Simulation summary

rev-vdW-DF2 predicts that the conversion of adsorbed Rh(CH2CHCH2)3 and adsorbed hydrogen into adsorbed Rh(CH2CHCH2)2 and adsorbed CH3CHCH2 on Rh(100) (remark: this method missed its lab check; a bond is so stretched that an adsorbate may be little more than its pieces; the saddle is only one stage's, and another may be higher; the barrier may be far too high, as the path may not begin at the reactant's lowest pose; the path may not begin at the reactant's pose; DFT didn't follow the whole path; the saddle is mainly another motion than the bond's breaking) has a reaction barrier referenced to the separately adsorbed reactants of 1.10 eV.
rev-vdW-DF2 predicts that MoCl4* + Al* → MoCl3* + AlCl* on Mo(110) (14.3 Al/nm² precoverage) (supercell area of 1.12 nm²) (remark: this method missed its lab check on clean surfaces' barriers; it may split as it lands; the barrier may be too low, as DFT didn't follow the whole path) has a reaction barrier referenced to the separately adsorbed reactants of 0.69 eV.
RPBE//rev-vdW-DF2 predicts that the Hf(NH2)Cl + H → Hf(NH2) + HCl reaction with all species adsorbed on Hf/N-terminated HfN(100) (remark: the saddle is only one stage's, and another may be higher; freeing the products takes more than this barrier; DFT didn't follow the whole path; a reactant or product has no intact minimum) has a reaction barrier referenced to the separately adsorbed reactants of 3.52 eV.
RPBE//rev-vdW-DF2 gives the reaction Ni(tmeda)Cl2* + SiH3* → Ni(tmeda)Cl* + SiH3Cl* on Ni/Si-terminated NiSi(010) (axes b < a < c) (tmeda: tetramethylethylenediamine) (remark: a pose with a barely broken bond is lower; the path may rise further; may include a sideways shift of the top layer, which this method favours; only an estimate, as no saddle converged) a reaction barrier referenced to the separately adsorbed reactants of 0.55 eV.